DFT results

Compound; Method; TS N···O distance (bond cleavage) [Å]; Magnitude of the imaginary vibrational wavenumber at the saddle point, slab kept rigid [cm^-1]; net adsorbate charge at the transition state from Bader analysis [e]; Zero-point energy correction to the forward activation energy [eV]
reaction NO* → N* + O* on Al-terminated D023-ZrAl₃(110); rev-vdW-DF2; 1.72; 505; -2.62; -0.05